First-principles data

When a GaI₂(100) slab [C2] (20.6-Å-thick slab) is calculated with r2SCAN, the theoretical band gap is 2.79 eV.
When CsLiCd₃O₄ [Cm] is calculated with HSE06, the theoretical band gap is 2.32 eV.
When Sc₃AlO [Pmmm] is calculated with HSE06, the theoretical band gap is 0.00 eV.
When Mg2RuH6 [Fm-3m] is calculated with HSE12, the theoretical band gap is 5.02 eV.
When an InAl₃PAs₃(11-20) slab [P3m1] (6.1-Å-thick slab) is calculated with HSE06, the theoretical band gap is 1.64 eV.
We ran HSEsol on a (010) film of AuAg₄Sn (thickness t ≈ 9 Å (ordered-cell indices), Ga substitution at the outermost Sn sites) and found that its theoretical band gap is 0.00 eV.
When an Y₃AuZn₂(11-20) slab [P-3m1] (10.0-Å-thick slab) is calculated with HSE06, the theoretical band gap is 0.00 eV.
We ran r2SCAN on the (101) surface of MnFe2Al3 [P4/mmm] (10.8 Å film) (remark: doubtful) and found that its theoretical band gap is 0.00 eV.
Experimentally, bulk In2Te3 (α, F-43m) has a band gap of 1.1 eV (298 K). When a sheet of In2Te3 [P1] (2 layers) is calculated with HSE06+D3(BJ), the theoretical band gap is 0.72 eV.
We ran HSE06 on Sc6Ru3Ir2 [Immm] and found that its theoretical band gap is 0.00 eV.
When Sr₄Sn₂Sb₃P [Cm] is calculated with SOGGA11-X, the theoretical band gap is 1.47 eV.
When a Sr₂MgBi₂(100) slab [Cmc2₁] (7.3-Å-thick slab) is calculated with HSE06, the theoretical band gap is 0.47 eV.